{"formula": "bixbyite In2O3", "sg": "Ia-3", "case": "Li substituting for In, charge -1, spin 1/2, on the In site with 6 O at a mean 2.19 Å, about C1 symmetry, nucleus: In with 6 O at 2.09 to 2.28 Å, 2.28 Å from the atom with the most spin", "xc": "PBEsol on HSE06 geometries", "remark": "this charge is never the stable one", "quadrupole coupling eQVzz/h of ¹¹⁵In [MHz]": 160, "net spin on the atom (in its Voronoi cell) [electrons]": -0.005}
{"formula": "InGaZnO4", "sg": "P2/m", "case": "pair made of W substituting for In and a missing Ga atom, Ga and Zn ordered in rows, charge +1, spin 1/2, on the In site with 6 O at a mean 2.19 Å, about C1 symmetry, nucleus: In with 6 O at 2.14 to 2.21 Å, 4.85 Å from the atom with the most spin", "xc": "PBEsol on HSE06 geometries", "remark": "not fully relaxed", "quadrupole coupling eQVzz/h of ¹¹⁵In [MHz]": 203, "net spin on the atom (in its Voronoi cell) [electrons]": 0.000}